Calculated properties

the reaction Ru(cyclo[CCHCHCHCH])* → Ru* + cyclo[CCHCHCHCH]* on Ru(10-15) by rev-vdW-DF2 (remark: this method missed its lab check) -> reaction barrier measured from the adsorbed reactant 0.90 eV
N(CH3)3 loss from AlH3(N(CH3)3)* to give AlH3* + N(CH3)3* on molybdenum (110) by rev-vdW-DF2 (remark: this method missed its lab check; the barrier may be too low, as DFT didn't follow the whole path; it probably has a faster way to split) -> reaction barrier measured from the adsorbed reactant 1.39 eV, TS energy vs. gas-phase reactant -2.15 eV
bond scission of adsorbed HCOOH that gives COOH* and H* on rhodium (211) by RPBE//rev-vdW-DF2 -> reaction barrier measured from the adsorbed reactant 0.25 eV, TS energy vs. gas-phase reactant -0.13 eV
reaction AlH3(N(CH3)3)* → AlH2(N(CH3)3)* + H* on Ir(111) precovered with 11.6 F per nm², slab area 1.03 × 10⁻¹⁴ cm² per cell by RPBE//rev-vdW-DF2 (remark: it may split as it lands; the saddle has no imaginary mode on a rigid slab) -> reaction barrier measured from the adsorbed reactant 0.14 eV